Within PET-MAD-S 1.6 (machine-learned potential), InGa<sub>2</sub>Al<sub>3</sub>P<sub>6</sub> [Cm, #8] is found to have a formation energy from the elements of -0.59 eV/atom.
LiAuTaCl6 [R3] (-1% uniaxial strain along [1-100]) was studied in DFT-LDA (remark: doubtful: the average over energy may be far from the value at the Fermi level itself, and can even change the other way), where its near-Fermi-level density of states (DOS, window half-width ≈ 0.2 eV) equals 0.606 states/eV per atom.
FeHg<sub>2</sub>F<sub>6</sub> [P-3m1, #164] was studied in PBE+U, where its highest spin moment of any atom equals 4.410 μB.
RuCoIrPtSi<sub>8</sub> [Pmm2, #25] ((001) in-plane biaxial strain of +2.4%) was studied in PET-OMat-S (machine-learned potential), where its volume equals 15.2 Å^3/atom.
Within PBE+D3(BJ), AuBiO<sub>2</sub> [P4mm, #99] (fixed AgBiO<sub>2</sub> cell) is found to have an average Fermi velocity of 2.274 10⁵ m/s.
Ca4Fe6WO16 [Fmm2] was studied in PBE+U, where its highest spin moment of any atom equals 4.210 μB.
Within DFT (PBEsol), Hf<sub>2</sub>SnTiO<sub>8</sub> [I-42m, #121] is found to have a volume of 10.8 Å^3/atom.
Ge2Si3C5 [R3m] was studied in DFT (PBEsol), where its ρ equals 4.396 g/cm³, its ⟨d<sub>NN</sub>⟩ equals 1.906 Å, its unit-cell edge length a equals 3.136 Å, its c equals 38.53 Å and its average distance from the Ge site to its 4 nearest neighbors equals 1.949 Å.